With PBE, we obtain for a neutral O interstitial in Hg2SSe (space group P3m1) (36-atom cell) a calculated occupied-unoccupied gap of 0.000 eV.
Experimentally, bulk HgS (red HgS, P3121) has a band gap of 2.1 eV. With PBE, we obtain for the (10$\bar{1}$0) face of mercury sulfide (HgS) (space group P6$_3$mc) (d$_{slab}$ = 7.4 Å) a calculated smallest valence-to-conduction band gap at the same k-point of 0.489 eV.
With BLYP, we obtain for a neutral Y vacancy in YSc2InN4 (space group R3m) (32-atom cell) a calculated largest energy gap near the Fermi level of 1.122 eV and a calculated occupied-unoccupied gap of 0.000 eV.
Experiment gives MgO (Fm-3m) an electron affinity of 1 eV. Calculations on the (10$\bar{1}$0) h-MgO surface (d$_{slab}$ = 15.1 Å) with LDA yield an EA of 2.48 eV.
With HSE06@PBE, we obtain for SnSi$_2$O$_6$ (space group C2) a calculated largest energy gap near the Fermi level of 5.222 eV and a calculated occupied-unoccupied gap of 5.222 eV.
Calculations on a neutral Ti vacancy in TiNbO4 (space group I-4m2) (30-atom cell) with PBE (remark: doubtful) yield an electronic density of states near the Fermi level (within about 0.4 eV) of 0.157 states/eV per atom.
Calculations on NiAl$_5$ intermetallic (space group C2/m) ((001) biaxial strain ε = +4.5% (a {111} plane of the underlying cubic structure)) with rev-vdW-DF2 yield an electronic density of states near the Fermi level (within about 0.4 eV) of 0.410 states/eV per atom.
With r2SCAN, we obtain for a sheet of indium selenide (InSe) (space group R3m) (thickness 1 layer) (remark: doubtful: it includes the strain energy of another functional's geometry) a ΔH$_f$ of -0.67 eV atom⁻¹.